Simulation summary

Calculations on orthorhombic HfTa2Ir2B2 (space group Cmmm, #65) with r2SCAN yield a shear modulus of 140 GPa and an elastic modulus (E) of 359 GPa.